DFT results

1. antipolar orthorhombic (Pbca) ZrO2 with Si on 6.25% of the cation sites and Ce on 6.25% of the cation sites, stress-free, one quasi-random Zr28Si2Ce2O64 cell: r2SCAN+rVV10 mean Bader charge on Si atoms 3.27 e, mean Bader charge on Zr atoms 2.69 e, mean Bader charge on Ce atoms 2.41 e, mean Bader charge on O atoms -1.35 e